tetragonal perovskite BTO, [001] axis strained uniaxially by -3% by GW (G0W0@LDA) → calculated smallest direct gap 3.755 eV; vs experiment: unstrained BaTiO3 (P4mm): smallest direct gap 3.05 eV (298 K, optical absorption)
Li2TaNbO6 in R3, (0001) biaxial strain, ε = +3% by GGA-PBE → calculated smallest direct gap 4.040 eV
NaCaP in P-62m by HSE06@PBE → calculated smallest direct gap 2.217 eV
ordered PbSe0.4Te0.6 in C2/m, (001) biaxial strain, ε = +1% by r²SCAN → calculated smallest direct gap 0.758 eV